Calculated properties

Task: estimate the GLLB-SC result for a sheet of Si3H in P-3m1 (1 layer).
Answer: mean electron mass 0.22 electron masses

In the lab, SiO2 (phase not stated) shows an electron affinity of 0.9 eV.
Q: What does PBEsol give for the (0001) surface of α-quartz SiO2 in P3221 (7.3 Å film)?
A: The electron affinity is 4.87 eV.